Computed values

compound; symmetry; system; theory; result
MoTe2; -; 2D form, two layers, turned 180°, Te over Mo; DFT-LDA; VBM depth below vacuum 5.0 eV
Hg2Zn2TeSSe2; R3m; 1 + 1 superlattice; PBE+D4; theoretical band-gap energy 0.0 eV
SnSSe; -; 2D form, two layers, parallel, S over S; PBE+D3(BJ); bilayer binding energy 0.329 J m-2
NbO2F; P4/mmm; -; SevenNet-l3i5 (machine-learned potential); V/N 16 Å^3/atom
VGeO4; P-421m; 2 + 2 superlattice; DFT (PBEsol); net magnetization 0.2 Bohr magnetons per atom
Pb2Si2CGe3; Pmm2; -; MACE-MPA-0 (machine-learned potential); K_0 44 GPa
Mg2SeS; P4/mmm; 3 + 3 superlattice; r2SCAN meta-GGA; "D_calc 3.492 g/cm^3; ⟨d_NN⟩ 2.603 Å; unit-cell edge length a 3.775 Å; lattice parameter c 15.98 Å; Se–neighbour distance averaged over the 6 closest atoms 2.697 Å; S–neighbour distance averaged over the 6 closest atoms 2.638 Å"
SnS2; -; 2D form; HSE06 hybrid DFT; theoretical smallest direct gap 2.712 eV